tetragonal bismuth oxychloride (001) on top of cubic MgSe2 (100)
functional: r2SCAN+rVV10 with HSE06 band edges
valence band offset Ev(film) − Ev(substrate): -2.57 eV
conduction band offset Ec(film) − Ec(substrate): -1.87 eV